DFT results

Q: What does r²SCAN+rVV10 give for a (010) slab of Ca7Bi3O2 (space group Cmmm, #65)?
A: The surface energy is 0.30 J/m².

Task: estimate the r²SCAN+U, scaled to measurement result for 8H-zinc monosulfide.
Answer: energy of Mn²⁺'s emission from r2SCAN+U 2.20 eV

Task: estimate the r2SCAN result for Pd5Pt5In2 (space group C2/m, #12).
Answer: shear modulus 54 GPa and Young's modulus 148 GPa

Q: What does r2SCAN give for a (1-12) slab of Ni2Pt3 (space group P-1, #2)?
A: The work function is 5.22 eV.

Q: What does r2SCAN give for a neutral Sn vacancy in BaAu4Sn12 (space group Im-3, #204)?
A: The change of the net moment by a vacancy is 0.00 μB.

Q: What does r2SCAN give for Sr2RuNbO6 (space group I4/m, #87)?
A: The formation energy is -2.70 eV per atom.

Q: What does r2SCAN give for Bi15Sc16TaS48 (space group R3, #146)?
A: The volume is 23.7 Å³ per atom.

Task: estimate the r²SCAN+rVV10 result for the (311) surface of MgNi2 (space group Fd-3m).
Answer: work function 4.25 eV

Task: estimate the r2SCAN result for the (210) surface of Ni2Ge (space group Pnma) (no spin).
Answer: work function 4.87 eV

Task: estimate the r2SCAN result for a neutral Nb vacancy in ZrNb (space group P4/nmm) (Nb-rich).
Answer: formation energy 2.19 eV

Q: What does r2SCAN give for Hf3AlN (space group Cmcm)?
A: The surface energy of the lowest termination of the easiest face at the N-rich limit is 1.95 J/m².

Q: What does r2SCAN give for Fe2Zn (space group P-3m1, #164)?
A: The largest atomic moment is 2.88 μB, the magnetisation is 1.70 T, the size of the spin polarisation at Fermi level is 58 % and the lead of parallel spins over the best other order is 7 meV per magnetic atom.

Q: What does HSE06, as a correction to r²SCAN+rVV10 give for a (010) slab of neodymium orthotantalate (space group C2/c, #15) (remark: 4f levels left out)?
A: The ionisation energy by HSE06 is 8.16 eV and the electron affinity by HSE06 is 2.49 eV.

Task: estimate the r2SCAN result for a neutral O vacancy in AcNbO4 (space group I41/a).
Answer: change of the net moment by a vacancy 0.00 μB

Q: What does r2SCAN give for Gd3N2Se (space group P-3m1)?
A: The density is 8.84 g/cm³, the energy above competing phases is 19 meV/atom, the cohesive energy is 5.87 eV/atom and the states at Fermi level is 0.22 per eV per atom.

Task: estimate the r²SCAN+rVV10 result for Pt3In2Sb (space group Cmcm, #63).
Answer: net magnetic moment 0.00 μB per atom

Task: estimate the r2SCAN result for GdCo2Ge2 (space group I4/mmm, #139).
Answer: volume 15.7 Å³ per atom

Task: estimate the r2SCAN result for NiGeAs (space group Pmn21).
Answer: formation energy -0.19 eV per atom

Q: What does r²SCANh give for In3VO6 (space group R-3, #148)?
A: The calculated least direct gap is 1.40 eV, the density is 6.65 g/cm³ and the energy above competing phases is 29 meV/atom.

Task: estimate the r2SCAN result for Cd2Sn3O8 (space group C2/m, #12).
Answer: net magnetic moment 0.00 μB per atom

Experimentally, SrPd5 (P6/mmm) has a density of 9.266 g/cm³ (Cu5Ca type).
Task: estimate the r2SCAN result for SrPd5 (space group P6/mmm).
Answer: density 9.24 g/cm³, energy above competing phases -15 meV/atom, cohesive energy 4.09 eV/atom and states at Fermi level 0.88 per eV per atom

Q: What does r2SCAN give for La5CuBi3 (space group P6_3/mcm, #193) (remark: the magnetic order is undecided)?
A: The net magnetic moment is 0.30 μB per atom.

Q: What does HSE06 give for Hf2GaN (space group P6_3/mmc, #194)?
A: The density is 11.83 g/cm³ and the energy above competing phases is 26 meV/atom.

Q: What does r²SCAN+U give for La16Ni7SnIr8O48 (space group P-1)?
A: The volume is 12.5 Å³ per atom.

Q: What does r2SCAN give for a (101) slab of Hf7Cu10 (space group Cmce, #64)?
A: The surface energy is 2.11 J/m².

Q: What does r2SCAN give for Zr4Zn2N (space group Fd-3m, #227)?
A: The bulk modulus is 136 GPa.

Task: estimate the HSEsol result for InAsS4 (space group I-4, #82).
Answer: calculated least direct gap 3.38 eV, calculated band gap with spin-orbit coupling 2.97 eV, density 3.46 g/cm³ and energy above competing phases 75 meV/atom

Q: What does r2SCAN give for HfTiCN (space group R3m, #160)?
A: The surface energy of the lowest termination of the easiest face at the N-rich limit is 2.82 J/m².

Q: What does r²SCAN+rVV10 give for As4Se3S3 (space group Pmc2_1, #26)?
A: The volume is 23.1 Å³ per atom.

Q: What does r2SCAN give for LiIn3As2S2 (space group P-4m2, #115)?
A: The shear modulus is 23 GPa and the Young's modulus is 59 GPa.

Q: What does r²SCAN+rVV10 give for K2NiF4-type rubidium tetrafluorozincate?
A: The bulk modulus is 51 GPa.

As measured, ZrGeTe (P4/nmm) has a density of 7.66 g/cm³ (tetragonal, X-ray density).
Q: What does PBEsol give for ZrGeTe (space group P4/nmm, #129)?
A: The density is 7.66 g/cm³, the energy above competing phases is -79 meV/atom and the states at Fermi level is 0.22 per eV per atom.